Formula; Case; Functional; Remark; Result
N replacing O near the interface of an amorphous HfO2 layer on amorphous InGa3Zn2O8; a-InGa3Zn2O8 side of interface 1, d = 0.6 Å; TASK; "one site in one model; the glass itself may hold the carrier; includes a wider rearrangement of the stack; the same calculation in HSE06 missed its lab check"; "E(+2/+1) − EV, with EV of amorphous InGa3Zn2O8 1.97 eV; E(+1/-1) − EV, with EV of amorphous InGa3Zn2O8 1.78 eV"
Fe replacing Ga near the interface of an amorphous Al2O3 layer on amorphous InGa3Zn2O8; within a-InGa3Zn2O8, 0.4 Å beyond interface 1, first shell of 4 O; HSE06 hybrid DFT; "one site in one model; includes a wider rearrangement of the stack; not converged with the cell's size; an unsure charge correction"; "E(+2/+1) − EV, with EV of amorphous InGa3Zn2O8 1.06 eV; separation between the amorphous InGa3Zn2O8 conduction-band edge and the +2/+1 trap level, EC − Et 1.80 eV; E(+2/+1) − EV, with EV of amorphous Al2O3 0.80 eV; separation between the amorphous Al2O3 conduction-band edge and the +2/+1 trap level, EC − Et 4.64 eV"